1. CaSr4 (R-3m): DFT-r2SCAN calculated Eg 0.00 eV